Calculated properties

hexagonal niobium nitride (space group P-6m2, hexagonal), Al dissolved, rich limits from the elemental reference phases or the onset of spontaneous vacancy formation, neglecting secondary compound phases / PBEsol on r²SCAN geometries (remark: the same calculation in r2SCAN missed its lab check) / equilibrium activation energy of diffusion by Nb vacancies, from its most stable site (Nb-rich): 6.07 eV / equilibrium activation energy of diffusion by Nb vacancies, from its most stable site (N-rich): 3.41 eV
tetragonal Nb4N3 (space group I4/mmm, tetragonal), Co dissolved, rich limits from the elemental reference phases or the onset of spontaneous vacancy formation, neglecting secondary compound phases / optB86b-vdW on r²SCAN geometries (remark: the same calculation in r2SCAN missed its lab check; this route is in doubt) / equilibrium activation energy of diffusion by Nb vacancies, from its most stable site (Nb-rich): 5.30 eV / equilibrium activation energy of diffusion by Nb vacancies, from its most stable site (N-rich): 2.86 eV